InLiH₂F₂ (R3m) (at 2 GPa) was studied in PBEsol, where its m_h* (harmonic average over directions) equals 0.764 mₑ. A freestanding sheet of ordered InSe₀.₅S₀.₅ was studied in LDA, where its m_h* (harmonic average over directions) equals 4.581 mₑ. ZrGeSi₂O₈ (P3m1) (constrained to the TiGeSi₂O₈ lattice) was studied in PBEsol, where its m_h* (harmonic average over directions) equals 2.120 mₑ. Within rev-vdW-DF2, ordered Cs₀.₅K₀.₅GeBr₃ (Pm) (remark: doubtful) is found to have a m_h* (harmonic average over directions) of 2.594 mₑ. Within PBE, LuAlP2 (P3m1) is found to have a m_h* (harmonic average over directions) of 1.539 mₑ. Zr₃GeO₈ (Pmmm) (+3% strain along [010], no Poisson relaxation) was studied in LAK, where its m_h* (harmonic average over directions) equals 2.197 mₑ, its strain energy equals 13.01 meV per atom and its uniaxial stress (tension positive) equals 11.26 GPa. zirconium disulfide (Pca2₁) (+1.5% strain along [100], no Poisson relaxation) was studied in PBEsol, where its m_h* (harmonic average over directions) equals 0.345 mₑ, its strain energy equals 2.615 meV per atom and its uniaxial stress (tension positive) equals 2.834 GPa. Within PBE, CsAu₃Se₂ (P3̄m1) is found to have a m_h* (harmonic average over directions) of 0.646 mₑ. Ge₂CO₆ (C2) was studied in PBE, where its m_h* (harmonic average over directions) equals 3.686 mₑ. LaAlNb2O8 (Cm) was studied in r2SCAN (remark: doubtful), where its m_h* (harmonic average over directions) equals 2.367 mₑ. In2Ga3N5 (C2) (-3% uniaxial strain along [010]) was studied in LDA, where its m_h* (harmonic average over directions) equals 0.192 mₑ. Within PBE, ordered PbZr₀.₅Ti₀.₅O₃ (Pmm2) (remark: doubtful) is found to have a m_h* (harmonic average over directions) of 0.567 mₑ. Within PW91, Sr₂CP₂Cl₂ (C2/m) is found to have a m_h* (harmonic average over directions) of 0.872 mₑ. Within LDA, ordered In₀.₅Sc₀.₅N (P3m1) (constrained to the InAlN₂ lattice) (remark: doubtful) is found to have a m_h* (harmonic average over directions) of 0.911 mₑ. Within PBEsol, Lu2ScAlO6 (P4/mmm) is found to have a m_h* (harmonic average over directions) of 0.828 mₑ, a polycrystalline shear modulus in the Voigt-Reuss-Hill approximation of 109.6 GPa, a polycrystalline Young's modulus (Hill) of 277.2 GPa, a C11 of 343.7 GPa and a C12 of 161.8 GPa. TaNbO₅ (Pm) ((001)-plane biaxial strain: +0.8%) was studied in PBEsol (remark: doubtful), where its m_h* (harmonic average over directions) equals 2.202 mₑ. Y₃Ga₂Al₃N₈ (Pm) (constrained to the In₃Ga₂Al₃N₈ lattice) was studied in PBEsol, where its m_h* (harmonic average over directions) equals 2.879 mₑ. InAlZnO₄ (R3m) ((0001)-plane biaxial strain: +1%) was studied in PBE (remark: doubtful), where its m_h* (harmonic average over directions) equals 2.771 mₑ. Within PBEsol, thortveitite-type zinc pyrovanadate (-1.2% uniaxial deformation along [100]) (remark: doubtful) is found to have a m_h* (harmonic average over directions) of 2.548 mₑ. Within PBE, Li₂AgCl₃ (Immm) ((100)-plane biaxial strain: +0.8%) is found to have a m_h* (harmonic average over directions) of 1.348 mₑ. Within PBE, hexagonal lanthanum oxide (+2% strain along [0001], no Poisson relaxation) (remark: doubtful) is found to have a m_h* (harmonic average over directions) of 2.034 mₑ. Within PBE+D3(BJ), GaAl₂N₃ (P3m1) ((101̄0)-plane biaxial strain: +0.75%) (remark: doubtful) is found to have a m_h* (harmonic average over directions) of 0.566 mₑ. Within PBE+D3(BJ), ordered W₀.₇₅Mo₀.₂₅Se₁.₅Te₀.₅ (Pmm2) (remark: doubtful) is found to have a m_h* (harmonic average over directions) of 1.044 mₑ. Within PBEsol, BaSc₂ZrO₆ (P4/mmm) (constrained to the BaAl₂ZrO₆ lattice) (remark: doubtful) is found to have a m_h* (harmonic average over directions) of 0.884 mₑ.